Computed values

formula  space group  system  functional  remark  result
a 6-atom Nb cluster on Si(111), with one CH3 on each top Si atom  -  lowest form found, unreacted with the surface  PBEsol  the same calculation in r2SCAN+rVV10 missed its lab check; may include a change of the surface itself; rests on an intact structure that is metastable against reacting with the surface; the program warned about an electronic state  cluster binding energy per atom with respect to atoms in vacuum (> 0 if bound) 4.82 eV
clean palladium (111) surface  -  ordered monolayer of the amine C6H7N (R-NH2 → RNH2*, R = phenyl), 2-molecule cell, 3.81 molecules/nm²  BEEF-vdW on rev-vdW-DF2 geometries  not checked against measurements; r2SCAN+rVV10's magnetism here may be an artefact  reaction energy per molecule relative to the uncoated surface and gas-phase molecules (negative = favorable) -0.63 eV; φ (uncoated substrate) 5.47 eV
InGaZnO₄  #10  complex formed by the oxygen self-interstitial and the oxygen self-interstitial, ordered cations, spin moment of 0 μB in the 0 charge state and 1 μB in the -1 charge state, with the 0 state in a metastable geometry  HISS  a lower electronic state was found; it has rearranged away from the named sites; one charge is never the lowest (negative U); the pair isn't bound at some charges; one vibration describes it poorly; from an extrapolated curve; such values missed their lab check  Huang–Rhys factor for lattice relaxation after the charge-state change 0 → -1, evaluated in charge state -1 130
hexagonal La₂O₃  #164  complex formed by germanium substituting for lanthanum and nitrogen substituting for oxygen, charge +1, spin 1/2, on the O site with 4 La at a mean 2.39 Å, about C1 symmetry, nucleus: La with 6 O at 2.35 to 2.75 Å and 1 N at 2.61 Å, 2.61 Å from the atom with the most spin  r2SCAN on HSE06 geometries  this charge is never the stable one; the isotropic part lacks core polarization  isotropic part of the ¹³⁹La hyperfine tensor 4.95 MHz; ¹³⁹La dipolar hyperfine term A_dip (A∥ = A_iso + 2A_dip) 8.48 MHz